Within DFT (PBE), YGaAlN3 [P3m1] is found to have a direction-averaged hole mass mh (harmonic mean) of 1.092 m_0.

OsSnO (osmium tin oxide) [Pmn2₁] was studied in HSE06@PBE (remark: doubtful: the step to a band edge, which was taken from another method's bands, may not hold here), where its calculated Eg (direct) equals 1.404 eV.